DFT (PBEsol) run on PuOsB4 (space group Cmmm) (remark: not the ground state) finished: formation energy per atom = -0.58 eV/atom
vdW-DF2 run on MgIrRhAl (space group F-43m) finished: formation energy per atom = -0.85 eV/atom
SOGGA run on rubidium copper hafnium telluride Rb2Cu2HfTe4 (space group C2/m) (remark: doubtful: it includes the strain energy of another functional's geometry) finished: formation energy per atom = -0.64 eV/atom
BLYP run on intermetallic Mg4La5Al (space group P4/mmm) (remark: doubtful: it includes the strain energy of another functional's geometry) finished: formation energy per atom = -0.17 eV/atom